Computed values

| crystal | symmetry | theory | remark | energy of mixing ΔE$_{mix}$ (reference states: InSnSb and InGeSb, both in space group P3m1) [meV atom⁻¹] |
|---|---|---|---|---|
| In$_{3}$SnGe$_{2}$Sb$_{3}$ | R3 | revTPSS | doubtful: it includes the strain energy of another functional's geometry | 6.874 |